Calculations on a C–Ta defect pair (C_O–Ta_Hf) in ferroelectric orthorhombic hafnia (charge 0, spin 1/2, on the O site with 3 Hf at a mean 2.10 Å, about C1 symmetry, nucleus: O with 4 Hf at 2.13 to 2.25 Å, 2.83 Å from the atom with the most spin) with HSE06 (remark: this charge is never the stable one; the electron may be partly the host's own) yield a net p spin on the atom (in its PAW sphere) of 0.016 electrons. With HSE06, we obtain for a Ga–La defect pair (Ga_Al–La_Al) in alpha-aluminum oxide (charge +2, spin 1, about C1 symmetry, nucleus: O with 2 Al at 1.89 to 1.94 Å, 1 Ga at 1.94 Å, 1 O at 2.17 Å and 1 La at 2.23 Å, 2.17 Å from the atom with the most spin) a net p spin on the atom (in its PAW sphere) of 0.244 electrons.